First-principles data

| compound | space group | functional | transverse speed of sound in a polycrystal [km/s] | elastic Debye temperature [K] |
|---|---|---|---|---|
| ordered Ba$_{0.5}$Ca$_{1.5}$BeN$_{2}$ | Amm2 | PET-OMAD-S (machine-learned potential) | 2.967 | 394.1 |